Calculated properties

Formula; Case; Theory; Remark; Result
bare GaN(000-1)-2×2 surface with Ga adatoms; neutral Zn atom on Ga's site, 1.05 nm² surface cell; rev-vdW-DF2//r²SCAN+rVV10; "r2SCAN+rVV10 missed its lab check; may include the trapping of the dopant's carrier; the polar slab has an unscreened field"; "segregation energy from the sixth atomic layer to an adatom's place (negative if favourable) -1.50 eV; E_seg(6→2), negative = favourable -0.69 eV; E(layer 4) − E(layer 6) -0.06 eV"
clean Si(111)-(2×2) adatom reconstruction; neutral As atom on Si's site, 1.54 nm² surface cell; r²SCAN+rVV10; this method missed its lab check; "segregation energy from the sixth atomic layer to an adatom's place (negative if favourable) -0.74 eV; segregation energy from the sixth atomic layer to the top atomic layer (a site that bears an adatom) (negative if favourable) -0.60 eV; segregation energy from the sixth atomic layer to the top atomic layer (a threefold site) (negative if favourable) -1.44 eV; E_seg(6→2), negative = favourable -0.27 eV; ΔE_seg from layer 6 to layer 3, negative when the atom prefers layer 3 -0.24 eV"